DFT results

Crystal, Symmetry, System, Functional, E_vac − E_VBM [eV]
SnGeSe4, P21/m, "sheet, 1 layer", rev-vdW-DF2, 5.9